gallium phosphide (GaP) in R3̄m
functional: PET-OMAD-S (machine-learned potential)
formation energy from the elements: -0.28 eV per atom
lab value: GaP (zincblende, F-43m): formation enthalpy -102.5 kJ/mol, or -0.5312 eV/atom (300 K)